compound	space group	system	functional	remark	result
β-silicon nitride	P6_3/m, no. 176	platinum interstitial (Pt_i), lowest-energy configuration for each charge state	r2SCAN	not checked against measurements	algebraically smallest eigenvalue of Pij, the elastic dipole tensor, in the 0 charge state (positive if the crystal expands) 4.7 eV; intermediate eigenvalue of the elastic dipole tensor in charge state 0 (positive for lattice expansion) 4.7 eV; largest eigenvalue of the defect force-dipole tensor at charge 0 (positive when the defect expands the lattice) 8.4 eV
3C-SiC	F-43m	B on C's site next to interstitial H, in its lowest form at each charge	HSE06	not checked against measurements	minimum principal component of the elastic dipole tensor, charge state +1, Fermi level at the valence band maximum (positive for expansion) 3.9 eV; P2 (principal elastic dipole components ordered P1 ≤ P2 ≤ P3, positive = expansive), q = +1, EF = E_VBM 8.3 eV; elastic dipole tensor, max. principal value (q = +1, EF at VBM, > 0 for expansion) 14.1 eV